Simulation summary

- (100)-oriented orthorhombic Cu2 S2 Sr1 surface (Pnma), top layer S, then 2 Sr, from the bulk band edges: HSE06 ionization energy 4.16 eV
- zinc-blende ZnSe (F-43m), W on Zn's site: r2SCAN with HSE06 band edges N_unpaired (q = +2) 2
- cubic Ir3 Sn7 (Im-3m), neutral tin vacancy, Wyckoff position 16f (0.16, 0.16, 0.16), in the Sn-rich limit: r2SCAN E_f (unrelaxed) 1.88 eV, change in net magnetic moment 0.0 μ_B
- AgInGeTe4 (I-4), Ge on In's site, in the growth that favours it most: r2SCAN+rVV10 with HSE06 band edges formation energy for E_F in the middle of the band gap 0.32 eV
- IrSiTe (P21/c), (001) surface, ending in Te over Si: r2SCAN isotropic part of the surface stress tensor (positive for tension) 0.1 N/m
- monoclinic Na1 O3 Pb1 Y1 (P21/m): r2SCAN+rVV10 average volume per atom 15.7 Å³/atom
- (001)-oriented orthorhombic Bi1 Fe1 O9 Se3 surface (P212121), top layer Se, then O: r2SCAN+U local moment on the iron atoms nearest the surface 3.78 μ_B
- CaS, Schottky pair, rock-salt: RPA+ on r2SCAN's orbitals (remark: not checked against measurements) formation energy E_f with isolated, fully charged constituents 5.83 eV
- LaSeF (P63/mmc), Ni on La's site: r2SCAN with HSE06 band edges trap level E_t − E_v (0/-) 0.31 eV, trap depth E_c − E_t (0/-) 2.31 eV, trap level E_t − E_v (-/2-) 2.02 eV, trap depth E_c − E_t (-/2-) 0.60 eV
- monoclinic Ca9 Cd1 O10 (C2/m), cadmium vacancy: r2SCAN with HSE06 band edges (remark: further charges may be stable) spectral width of the emission at T = 300 K (e⁻ capture, initial q = -1) 0.55 eV
- (001)-oriented tetragonal Al1 Cu1 Se4 Zn2 surface (I-42m), top layer a half layer of Zn, then 2 Se, from the bulk band edges: HSE06 electron affinity χ 3.42 eV
- (150)-oriented monoclinic O4 Se1 Te1 surface (Cc), top layer Se, then O, from the bulk band edges: HSE06 electron affinity χ 3.22 eV
- rhombohedral Cd1 Mg1 O2 (R3m), native oxygen interstitial, growth conditions giving the lowest defect formation energy: r2SCAN with HSE06 band edges (remark: further charges may be stable) formation energy for E_F in the middle of the band gap 2.04 eV
- Cd1 Te1, indium on the cadmium site complexed with sodium on the cadmium site: HSE06 pairing energy ((In(Cd)–Na(Cd))× from In(Cd)• + Na(Cd)′, energy cost of separating the pair) 0.32 eV
- (11-20)-oriented rhombohedral Bi1 O3 Sr1 surface (R3), top layer O, then 2 O, from the bulk band edges: HSE06 ionization energy 5.74 eV
- CaY2O4 (Cmcm), Li on Ca's site: r2SCAN with HSE06 band edges zero-phonon line energy E_ZPL for capture of an electron by the defect with charge 0 3.86 eV, structural relaxation energy after a defect of charge 0 captures an electron 1.27 eV, avg. phonon energy (e⁻ capture at q = 0) 47 meV, S (Huang–Rhys, lower bound) for e⁻ capture at q = 0 27.3, classical CC-diagram barrier to nonradiative electron trapping by a defect of charge 0 1.31 eV, peak photon energy emitted if electron capture by the 0 charge state is radiative 2.58 eV
- tetragonal Ba1 O12 Sr3 Ti4 (I4mm): r2SCAN closest Ti–O contact distance 1.86 Å, closest Sr–O contact distance 2.71 Å, closest Ba–O contact distance 2.77 Å
- (100)-oriented triclinic C1 La2 P1 surface (P1), top layer La, then P and La: r2SCAN workfunction 2.18 eV
- monoclinic Al4 O15 Sc2 Sr6 (C2), antisite strontium on the scandium sublattice: r2SCAN with HSE06 band edges N_unpaired (q = +1) 0.00, N_unpaired (q = 0) 1, N_unpaired (q = -1) 0.00
- (10-11)-oriented hexagonal Ba1 Ge2 Ni4 Sr1 surface (P-6m2), top layer Ni, then Ni and Sr: r2SCAN workfunction 3.32 eV
- (10-10)-oriented trigonal Se1 Sr3 Te2 surface (P-3m1), top layer Sr (out of SrTe), then Te (out of SrTe) and SrSe, from the bulk band edges: HSE06 electron affinity χ 0.73 eV
- MgO (Fm-3m), (110) surface, ending in MgO over MgO, from the bulk band edges: HSE06 ionization energy 6.41 eV [experiment: MgO (Fm-3m): ionisation energy 6.7 eV (MIES)]
- chalcopyrite GaAlN2, carbon on the nitrogen site: r2SCAN with HSE06 band edges spectral width of the emission at T = 300 K (e⁻ capture, initial q = 0) 0.54 eV
- tetragonal Cd1 Hg2 Mg1 Te4 (I-42m), indium on the cadmium site: r2SCAN+rVV10 with HSE06 band edges trap level E_t − E_v (+/0) 1.11 eV, trap depth E_c − E_t (+/0) 0.01 eV
- alpha-MgAgSb, chromium on the magnesium site, growth conditions giving the lowest defect formation energy: r2SCAN with HSE06 band edges (remark: further charges may be stable) formation energy for E_F in the middle of the band gap 0.69 eV
- anorthite (CaAl2Si2O8) (P-1), Li on Ca's site, site 2i at 0.19 0.08 0.08: r2SCAN with HSE06 band edges (remark: further charges may be stable) trap level E_t − E_v (0/-) 1.85 eV, trap depth E_c − E_t (0/-) 4.87 eV
- monoclinic ZrO2, magnesium on the zirconium site complexed with niobium on the zirconium site: r2SCAN (remark: the host may rearrange around Mg_Zr–Nb_Zr(+1)) trap level E_t − E_v (+/-) 0.36 eV
- Fe(SO4)2 (C2/m), (112) surface, ending in O over O: r2SCAN+rVV10 outward displacement of the outermost O atoms relative to the slab centre 0.05 Å
- rhombohedral DyOF, magnesium on the dysprosium site: r2SCAN with HSE06 band edges (remark: further charges may be stable; 4f levels left out) trap level E_t − E_v (0/-) 1.62 eV, trap depth E_c − E_t (0/-) 5.04 eV
- calcium-ferrite-type CaCo2O4, yttrium on the calcium site, growth conditions giving the lowest defect formation energy: r2SCAN with HSE06 band edges (remark: further charges may be stable) formation energy for E_F in the middle of the band gap 0.58 eV
- orthorhombic Cu1 Hg2 In1 S4 (Pmn21), cobalt on the copper site: r2SCAN with HSE06 band edges (remark: further charges may be stable) N_unpaired (q = +1) 3
- tetragonal Hg1 Mg1 S4 Zn2 (I-42m), lithium on the mercury site, growth conditions giving the lowest defect formation energy: r2SCAN with HSE06 band edges (remark: further charges may be stable) E_form at the VBM (q = +1) 1.31 eV, E_form at the VBM (q = 0) 1.07 eV, E_form at the VBM (q = -1) 1.46 eV